DFT results

formula	method	vertical position of Sb above the clean surface's outermost atoms [Å]	distance of Sb from the ideal lattice position [Å]	distance from the antimony atom to its nearest molybdenum neighbor [Å]	atoms-in-molecules (AIM) charge of antimony [e]	maximum relaxation distance of any host atom [Å]
Mo(100) with one top-layer Mo atom replaced by Sb	rev-vdW-DF2	0.41	0.47	2.93	-0.37	0.24